First-principles data

Q: What does PBE0-D3(BJ)//ωB97X-D3(BJ) give for the reactant complex of the gas-phase ligand exchange Ir(EtCp)(CO)2 + AlH3 → IrH(CO)2 + AlH2(EtCp) (singlet) (remark: not checked against measurements)?
A: The enthalpy at 298 K relative to the separated reactants is -88.5 kJ/mol.

Q: What does RPBE on r²SCAN geometries give for vacancy-mediated migration of Co in Al3Nb [I4/mmm] (on Al's site, paired with a vacancy of Al) (remark: not checked against measurements)?
A: The solute-vacancy binding energy (positive if they attract) is -0.10 eV.

Q: What does DFT-HSE06 give for the Li_{Ga}-Sn_{Ga} associate in monoclinic Ga2O3 (charge 0, spin 1/2, on the Ga site with 6 O at a mean 2.00 Å and the Ga site with 6 O at a mean 2.00 Å, about C1 symmetry, nucleus: Li with 6 O at 1.97 to 2.16 Å, part of the defect, 2.15 Å from the atom with the most spin)?
A: The principal ⁷Li hyperfine value (smallest in size) is 3.53 MHz, the principal ⁷Li hyperfine value (middle in size) is -3.77 MHz and the principal ⁷Li hyperfine value (largest in size) is -4.32 MHz.

Q: What does DFT-r2SCAN give for AlTi2C [P63/mmc] (MAX-phase structure, in shear on (0001) along [1-100], other stresses relaxed)?
A: The strain energy (at 12.2% shear strain) is 66.0 meV/atom, the strain energy (at 12.7% shear strain) is 69.7 meV/atom, the strain energy (at 13.1% shear strain) is 73.3 meV/atom and the strain energy (at 14% shear strain) is 80.1 meV/atom.

Task: estimate the RPBE on r²SCAN geometries result for Pt substituting for W in amorphous W50Si20N30 (mean over sites) (remark: not checked against measurements; a learned potential made the glass; only 2 sites gave a value; sites were chosen for an easy hop of the host's atom).
Answer: binding energy to a neighbouring W vacancy (positive if they attract) 0.20 eV and activation energy of the vacancy hop relative to W's own (barrier difference less binding) -1.10 eV

Q: What does DFT-HSE06 give for Ge on Al's site next to a vacancy of N in wurtzite AlN [P63mc] (charge +1, spin 1/2, about Cs symmetry)?
A: The net spin on all the Al atoms is 0.45 electrons, the net spin on all the Ge atoms is 0.23 electrons and the net spin on all the N atoms is 0.33 electrons.

Q: What does DFT-r2SCAN give for a Ga atom (neighbours O at 1.79, 1.82 and 1.86 Å; H at 1.68 Å; nearest metal Zn at 3.17 Å; 1.68 Å from the defect) at an O vacancy holding one H (charge +1; as H on metal; the missing O was bonded to 1 Ga and 2 Zn; nearest metals Ga at 1.8 Å, Zn at 1.9 Å, Zn at 2.4 Å, Zn at 3.3 Å and Zn at 3.4 Å) in Ga-Zn-O in the amorphous phase (Ga:Zn at. ratio 1:2) (remark: such values missed their lab check; a learned potential made the glass)?
A: The quadrupole coupling C_Q of ⁷¹Ga is -11.5 MHz and the field-gradient asymmetry η is 0.88.

Q: What does DFT-r2SCAN give for the 17 O atoms (those within 4 Å of the defect) at an O vacancy with one H 3.4 Å away (charge -1; as H on metal; the missing O was bonded to 2 In, 1 Ga and 1 Zn; the metals nearest to the vacant site are In at 1.9 Å, In at 1.9 Å, In at 2.5 Å, Zn at 2.5 Å and Ga at 3.3 Å) in amorphous multicomponent oxide with In, Ga and Zn cations in a mole ratio of 3:1:1 (remark: not checked against measurements; a learned potential made the glass; metals trap two of the electrons, and in HSE06 such forms are almost never as stable as charge +1; without the cell's charged background, about 0.2 eV higher per unit of positive charge)?
A: The mean initial-state O 1s binding-energy shift (relative to the same atoms without the defect) is -0.08 eV.

Q: What does optB88-vdW//rev-vdW-DF2 give for the reaction MoH2Cp2* → MoH2(cyclo[CCHCHCHCH])(Cp)* + H* on Mo(110) precovered with 6.8 O per nm² (1.75 nm² cell) (remark: the same calculation in rev-vdW-DF2 missed its lab check on clean surfaces' barriers; an adsorbate's ring lies on the surface, and has nearly left its metal)?
A: The activation barrier from the adsorbed reactant is 1.34 eV.

Task: estimate the rev-vdW-DF2 result for the reaction Zr(MeCp)* → Zr(cyclo[C(CH3)CHCCHCH])* + H* on Al-terminated D023-ZrAl3(110) (remark: this method missed its lab check).
Answer: activation barrier from the adsorbed reactant 1.78 eV

Q: What does HSE06 on r²SCAN geometries give for an O atom (bonded to 2 In and 1 Ga; 3.47 Å from the defect) at interstitial H (charge +1; as a hydroxyl; nearest metals Ga at 2.4 Å, Zn at 2.7 Å, In at 2.7 Å, Ga at 2.8 Å and In at 3.2 Å) in amorphous multicomponent oxide with In, Ga and Zn cations in a mole ratio of 3:2:1 (remark: such values missed their lab check; a learned potential made the glass)?
A: The quadrupole coupling C_Q of ¹⁷O is 5.58 MHz.

Task: estimate the LAK on r²SCAN geometries result for an O atom (bonded to 3 In; 3.38 Å from the defect) at interstitial H (charge +1; as a hydroxyl; nearest metals In at 2.6 Å, In at 2.7 Å, In at 2.8 Å, In at 2.9 Å and In at 2.9 Å) in amorphous-phase In2O3 (remark: such values missed their lab check; a learned potential made the glass).
Answer: quadrupole coupling C_Q of ¹⁷O 3.85 MHz